Simulation summary

Compound & Space group & Theory & Remark & Mixing energy relative to In4N2PAs and Al4N2PAs in the Cm structure [meV per atom] \\
\hline
Al2In2N2PAs & Cm, monoclinic & LDA & doubtful: it includes the strain energy of another functional's geometry & 2.090 \\